Computed values

The initial uptake of bis(cyclopentadienyl)dimethylhafnium after the inhibitor trimethoxy(propyl)silane (100 Pa; a full layer wherever it stays) on bare W(110) surface versus an amorphous Si₃N₄ surface with 4.3 NH₂ per nm² and 4.3 NH per nm² (10 Pa precursor partial pressure) was studied in transition-state theory on rev-vdW-DF2//r²SCAN+rVV10 (no better than guessing on published processes) (remark: this method missed its lab check on sticking probabilities; first steps on ideal surfaces, not a film's selectivity; one patch of a glass that a learned potential made; the limits are for a further step that takes 1 s or no time; the slab has a lower form; this approach missed its lab check on selectivity), where its lower limit of log10 of the uptake rate on W(110) over that on Si3N4 (150 °C) equals -10.1 and its upper limit of log10 of the uptake rate on W(110) over that on Si3N4 (150 °C) equals -7.5.
Ga–P oxidation by HO₂⁻(aq) in GaP modeled as the Ga(OH)₂(H₂O)-PH₂ cluster (stepwise oxidation mechanism, 3 additional explicit waters, etchant concentration 1 mol/L) was studied in r²SCAN-D4/SMD//B3LYP-D4 (remark: this method missed its lab check; includes the metal's uptake of water; the metal may hold too few waters), where its Gibbs energy of the reactant complex relative to the separated reactants (25 °C) equals -54.2 kJ/mol, its Gibbs energy of the first transition state relative to the separated reactants (P-O forms and O-O breaks, 25 °C) equals 2.7 kJ/mol, its Gibbs energy of the first intermediate relative to the separated reactants (with the bond whole and no new group other than water on the metal after the oxidant has split, 25 °C) equals -314.3 kJ/mol, its Gibbs energy of the second transition state relative to the separated reactants (2 H transfers, 25 °C) equals -320.3 kJ/mol, its Gibbs energy of the second intermediate relative to the separated reactants (with the bond whole and no new group other than water on the metal after the oxidant has split, 25 °C) equals -381.6 kJ/mol and its Gibbs energy of the third transition state relative to the separated reactants (Ga-O forms, Ga-P breaks and 2 H transfers, 25 °C) equals -329.1 kJ/mol.
wurtzite GaN doped with 16.7% Lu on the cation sites ((0001) film, in-plane biaxial strain 0%, a single quasi-random Ga₄₀Lu₈N₄₈ configuration) was studied in r²SCAN+rVV10, where its mean Bader charge of Ga equals 1.65 e, its mean Bader charge of Lu equals 1.96 e and its mean Bader charge of N equals -1.70 e.
A Zn atom (bonded to 4 O; to 3 O without the defect; 3.04 Å from the defect) at an O vacancy holding one H (charge -1; as H on metal; the missing O was bonded to 1 In, 1 Ga and 1 Zn; nearest metals Zn at 1.6 Å, In at 2.0 Å, Ga at 2.5 Å, Zn at 3.1 Å and Zn at 3.5 Å) in a-InGaZnO₄ cooled at a rate of 270 × 10¹² K/s was studied in r²SCAN (remark: such values missed their lab check; a learned potential made the glass; it may ionize in a larger cell; metals trap two of the electrons, and in HSE06 such forms are almost never as stable as charge +1; includes a lasting rearrangement of the glass), where its quadrupole coupling C_Q of ⁶⁷Zn equals 15.3 MHz and its field-gradient asymmetry η equals 0.82.
wurtzite AlN with Ga on 12.5% of the cation sites and La on 12.5% of the cation sites (stress-free, one quasi-random Al36Ga6La6N48 cell, single domain) was studied in r²SCAN (remark: the same calculation in r2SCAN+rVV10 missed its lab check), where its piezoelectric constant d33 equals 6.4 pm/V, its piezoelectric constant d31 equals -2.7 pm/V, its piezoelectric constant d15 equals -6.2 pm/V and its piezoelectric constant d33,f of a clamped film (along c) equals 4.57 pm/V.
An Ag-for-Si substitution (Ag_Si) in CoSi₂ (Fm-3m, cubic) was studied in r²SCAN, where its Bader charge of Ag equals -0.12 e, its magnetic moment of Ag equals 0.0 μB, its relaxation volume equals 7.7 Å³, its shortest Ag-Co distance equals 2.41 Å and its shortest Ag-Si distance equals 2.71 Å.
The reaction O-H* + Ru(tmm)(CO)3 → O-Ru(CO)3(tmm·H)* (Ru(tmm)(CO)3 = tricarbonyl(trimethylenemethane)ruthenium) at a full inhibitor layer of bis(dimethylamino)dimethylsilane (bound by SiMe2(NMe2)2 + H* → SiC4H12N* + C2H7N; 1.8 per nm²) on amorphous Al₂O₃ surface bearing 7.2 OH groups per nm² (1.11 nm² supercell) was studied in rev-vdW-DF2//r²SCAN+rVV10 (remark: not checked against measurements; an unconfirmed saddle; one patch of a glass that a learned potential made; the slab has a lower form), where its transition-state energy (relative to the separated reactants) equals 1.21 eV, its activation barrier (from the adsorbed state) equals 1.70 eV and its shift of the transition-state energy by the inhibitor (inhibited less uninhibited surface, each at its best site) equals 0.51 eV.
Within r²SCAN, diffusion of Hf-site Si via Hf vacancies in monoclinic HfO₂ (path: the lowest for long-range travel along one line, charge -4) (remark: not checked against measurements) is found to have a migration barrier of 4.85 eV.
Within LAK on r²SCAN geometries, In-site-doped InP (F-43m) with 3.1×10²⁰ Si atoms per cm³ (1.56% of that sublattice) (neutral dopant repeated periodically, cell clamped at the dopant-free r2SCAN+rVV10 lattice, SO coupling ignored) (remark: not checked against measurements) is found to have a number of free electrons per dopant of 1.
Within RPBE//r²SCAN+rVV10, the reaction BCl3(g) → BCl2* + Cl* (dissociative adsorption; BCl2 goes to the Ge atom and Cl to the Si atom) at the two atoms of one dimer (bare Si and bare Ge) on otherwise H-covered Si(001)-2×1 (2.36 nm² cell) (remark: not checked against measurements) is found to have an adsorption energy before reaction (negative if bound) of 0.18 eV and a reaction energy (from the separated reactants to the product) of -1.19 eV.
A Mo-for-B substitution (Mo_B) in cubic BAs (F-43m, cubic) (charge state +1, 2 unpaired electrons, free-carrier scattering neglected) was studied in r²SCAN + T-matrix and Boltzmann transport (remark: this method missed its lab check on dopants that give free carriers; leaves out scattering by the defect's spin or reorientation), where its lattice thermal conductivity at 300 K (1e17 defects/cm³) equals 1410 W/(m K), its lattice thermal conductivity at 300 K (1e18 defects/cm³) equals 1140 W/(m K), its lattice thermal conductivity at 300 K (1e19 defects/cm³) equals 462 W/(m K) and its lattice thermal conductivity at 300 K (1e20 defects/cm³) equals 116 W/(m K).
Within DD-RSH-CAM, a Si-for-O substitution (Si_O) in bixbyite In₂O₃ (remark: this charge state isn't settled) is found to have a distance from the Si atom to its nearest neighbour, O (charge +6) of 1.60 Å, a displacement of the Si atom from the lattice site (charge +6) of 1.96 Å, a distance from the Si atom to its nearest neighbour, O (charge +4) of 1.60 Å and a displacement of the Si atom from the lattice site (charge +4) of 2.68 Å.
the acid hydrolysis of the Si–C bond in Si(OH)₃-CH₂SiH₃ (a cluster model of SiC or SiCO) by H₃O⁺ in aqueous solution (2 additional explicit water molecules, 1 M etchant, direct pathway without an adduct, not the lowest path found) was studied in ωB97M-V/C-PCM//B3LYP-D4 (remark: this method missed its lab check; probably too high, as the hydronium must stay beside the bond), where its Gibbs energy barrier at 25 °C (largest rise from the reactants or any minimum reached first) equals 145.1 kJ/mol.
Within r²SCAN, a Pt-for-Al substitution (Pt_Al) in CuAu-I AlGaAs₂ (chemically ordered alloy) (remark: the spin is unsure) is found to have a unpaired electrons (charge +2) of 1, a unpaired electrons (charge -2) of 1, a local moment on the Pt atom (charge +2, in its PAW sphere) of 0.27 μB and a local moment on the Pt atom (charge -2, in its PAW sphere) of 0.33 μB.
Within RPBE ΔSCF on r²SCAN+rVV10 geometries, a surface Mo atom (bonded to H and 10 Mo; level with the adsorbate-free surface's top heavy atom) beside reacted Ta(NMe2)5 (split into C8H24N4Ta (on Mo) and C2H6N (on Mo)) on pristine Mo(110) (surface coverage 0.89 nm⁻²) (remark: its lab check passed, but had no case like this; other products may be lower) is found to have a core-level Mo 3d5/2 binding energy (from the Fermi level, calibrated to one measured line) of 227.60 eV and a core-level Mo 3d5/2 binding-energy shift (relative to the substrate's own line) of -0.30 eV.
Within rev-vdW-DF2, SiClI3 adsorbed on Si-terminated Mo5Si3(110) (remark: some starts fell apart, so it may be short-lived) is found to have a zero-point energy change on adsorption of 0 eV, a net Bader charge on the adsorbate of -0.57 e, a work function change on adsorption (one adsorbate per 1.01 nm²) of -0.13 eV and a highest harmonic wavenumber of the adsorbate of 442 cm-1.
Within GGA-PBEsol, the band of the rock of CH3 bonded to N (mixed with the antisymmetric Hf-N stretch of N bonded to two C and Hf; the 3rd highest in wavenumber of 3 such; 2 modes per cell) at the reacting site after the step N-H* + Hf(NMe2)4 → N-Hf(NMe2)3* + HNMe2 on (0001) face of beta-Si₃N₄ carrying 6.0 NH₂ sites and 6.0 NH sites per nm² (cell area 1.5 nm²) (remark: not checked against measurements; the product may have lower forms; rough, from few k-points) is found to have an infrared intensity (per cell, summed over both in-plane directions) of 63 km/mol.
A Ga atom (bonded to 4 O at 1.81 to 1.90 Å) in amorphous form of Ga₂O₃ (defect-free, melt-quenched sample 3) was studied in LAK on r²SCAN geometries (remark: such values missed their lab check; a learned potential made the glass), where its quadrupole coupling C_Q of ⁷¹Ga equals -21.7 MHz.
Within rev-vdW-DF2, a single Ni-for-Pt substitution 4.0 Å under the terminating Si plane of PtSi(011) (lattice parameters b < a < c) (remark: this method missed its lab check on pure metals) is found to have a substitution energy (Ni taken from ferromagnetic solid Ni, Pt returned to solid Pt) of 0.31 eV.
Within HSE06-D3(BJ) on r²SCAN+rVV10 geometries, a parallel bilayer of CdI2-type ZnCl2 on H-MoTe2 in AbA BcA stacking (stacking listed bottom to top, anions in uppercase, layers strained to a common in-plane lattice constant) (remark: not checked against measurements) is found to have an electrostatic potential step (vacuum above minus below) of 117.9 mV.
The recoil ejection of F from the surface of Si(111) with a monolayer of F in on-top sites (one per top-layer Si) (outermost F coordinated to 1 Si of the surface, kicked straight out along the normal, lateral cell area 1.15 nm², 0 K) was studied in r²SCAN+rVV10 on r²SCAN geometries (remark: the same calculation in r2SCAN missed its lab check on differences between elements' cohesive energies), where its frozen-atom removal energy (to take neutral F far away with every atom frozen) equals 5.77 eV.
Within GGA-PBEsol, the band of the symmetric Mo-O stretch of O bonded to Mo (one mode per cell) at the reacting site after the step O-H* + MoO2Cl2 → O-MoO2Cl* + HCl on Ge(100)-(2×1), with one OH and one H on each dimer, and every OH on the same side of the row (1.3 nm² cell) (remark: the product may have lower forms) is found to have a harmonic wavenumber of 976 cm-1.
Within DD-RSH-CAM, a B-for-Y substitution (B_Y) in YAG (Al₅Y₃O₁₂) is found to have a highest stable charge of 4 e.
Within HSE06 on r²SCAN+rVV10 geometries, polar Pca2₁ ZrO₂ with cation-site fractions of 12.5% Y and 6.25% Mo (zero external stress, one special quasi-random Zr₂₆Y₄Mo₂O₆₄ cell, domain-wall-free switching with interchange of the spacer and polar layers) is found to have a calculated band gap (at the transition state) of 3.21 eV.